Within r2SCAN, Sc6Ni2Pd (space group Immm) is found to have a B0 of 85 GPa.

Mg3SiO5 (space group P63mc) was studied in r2SCAN, where its ρ equals 3.13 g/cc, its E_compound − E_competing phases equals 143 meV/atom and its cohesive energy of the solid equals 5.58 eV per atom.

LaMg3Rh (space group No. 11) was studied in r2SCAN, where its modulus of rigidity equals 20 GPa and its Young's modulus E equals 52 GPa.

Within r2SCAN, Ac2HgO2 (space group No. 139) is found to have a modulus of rigidity of 20 GPa and a Young's modulus E of 53 GPa.

Within HSE06 with spin-orbit coupling, RbCu5Se3 (space group Pmma) is found to have a conduction-band density of states mass md* on the n-type side of 0.46 m₀ and a calculated minimum direct gap minus fundamental gap of 0.07 eV.

The (10-1) surface of Zr6C3O2 (space group C2/m) was studied in r2SCAN, where its work function equals 2.88 eV.

Within r²SCAN+rVV10, AuBi2 (space group No. 205) is found to have an a-axis plasma frequency of 4.94 eV, a b-axis plasma energy ħω_p of 4.94 eV, a c-axis plasma frequency of 4.94 eV and a max. eigenvalue of the ωp tensor of 4.94 eV.

Within an optimally tuned hybrid (PBE-based), TlBSe3 (space group No. 9) is found to have a tuned SR EXX fraction of 28.8 % and a spread Ω of the Wannier function used in the optimal tuning of 2.59 Å².